1. Ru(Me-amd)(CO)2 adsorbed on Ru(10-11), Me-amd: N,N'-dimethylacetamidinate: optB88-vdW//rev-vdW-DF2 (remark: the same calculation in rev-vdW-DF2 missed its lab check) formation energy E_f with respect to solid ruthenium and gaseous CH4, NH3, H2O and H2 4.36 eV
2. N_O in low-density a-InGaZnO4 (5.24 g/cm³), O site originally coordinated by Zn (2.00 Å) and two In (2.04, 2.05 Å), EF at the CBM, referenced to ½N2 and ½O2: HISS (remark: a learned potential made the glass; not checked against measurements, and a related check on crystals missed; one site in one model) formation energy of the defect in the +1 charge state 5.36 eV, formation energy of the defect in the -1 charge state 3.47 eV
3. SiHBr(ads) on Mo(110): optB88-vdW//rev-vdW-DF2 (remark: the same calculation in rev-vdW-DF2 missed its lab check; some starts fell apart, so it may be short-lived) formation energy referenced to gas-phase SiH4, HBr and H2 -2.63 eV
4. cyclo[C(CCO)CCHCHCH](ads) on Rh(211): RPBE//rev-vdW-DF2 (remark: the same calculation in rev-vdW-DF2 missed its lab check) formation energy referenced to gas-phase H2O, CH4 and H2 10.20 eV
5. CH2CHCH(CH2)O(ads) on Ir(111): rev-vdW-DF2 (remark: this method missed its lab check) formation energy referenced to gas-phase CH4, H2O and H2 3.19 eV